Formula & Space group & Case & Functional & Remark & Result \\
\hline
AuAl2 & Fm-3m & Bi on Au's site, rich limits set by the pure elements or spontaneous vacancies, ignoring other compounds & DFT (r2SCAN) & not checked against measurements & solution energy of Bi under Au-rich conditions, relative to bulk Bi 2.65 eV; solution energy of Bi under Al-rich conditions, relative to bulk Bi 1.20 eV \\
TiC & #225 & interstitial Os & DFT (r2SCAN) & not checked against measurements & heat of solution of Os from bulk osmium 8.94 eV \\